Within DFT-r2SCAN, tetragonal WPtNi2(100) (space group #119) (3.6 Å film) is found to have a mean nearest-neighbour distance of 2.444 angstrom, a slab thickness between the outermost nuclei of 2.221 angstrom and a shortest interatomic distance of 2.390 angstrom.

Within DFT-PBEsol, the (101) surface of Y5Pd4In (space group P4/mmm) (13.7 Å film) is found to have a mean nearest-neighbour distance of 2.897 angstrom, a slab thickness between the outermost nuclei of 12.80 angstrom and a shortest interatomic distance of 2.727 angstrom.